Simulation summary

NiAl (space group Pm-3m), antiphase boundary on (110), with a shift of 1/2[1-11], after sliding sideways from the ideal structure, under 3% compressive strain along the plane's normal, counting the work against that constant stress by RPBE on r²SCAN geometries (remark: the same calculation in r2SCAN missed its lab check) => fault energy per unit area 541 mJ/m²
bare W(110), MoCl5 adsorbed, 1.13 nm² cell by r²SCAN+rVV10 (remark: a lower, reacted state exists) => energy change on adsorption of the intact molecule (negative if bound) -6.79 eV
gaseous SbCl2(SMe), name: dichloro(methanethiolato)antimony by ωB97X-D3(BJ) => center–ligand internuclear distance R(Sb–Cl) 2.338 Å, Sb–S distance 2.363 Å, angle between two Sb–Cl bonds 95 °, Cl–Sb–S valence angle 98 °
N replacing O in the TiN(001) / a-Ta2O5 / TiN(001) stack, 2.1 Å from the electrode's outer plane at interface 1, at a site bonded to 2 Ta + 1 Ti, 8.6×10¹³ per cm² by PBEsol (remark: one site in one model) => number of electrons transferred from the defect to the electrode (Bader) -0.27, Q_Bader(N) -1.44 e